Computed values

formula & space group & functional & calculated E_gap [eV] \\
\hline
AlInZr2 & #123 & r²SCAN+rVV10 & 0.0 \\
InAuHf & #63 & r²SCAN+SOC & 0.0 \\